MoZr2 (Cmcm, No. 63) | r2SCAN | worst-axis resistivity scaling figure of merit ρ0 × λ: 15.7 ×10⁻¹⁶ Ω m²
Fe5Rh2Pt (I4/mmm) | r2SCAN | worst-axis resistivity scaling figure of merit ρ0 × λ: 12.3 ×10⁻¹⁶ Ω m² | spin polarisation of the current: 63 %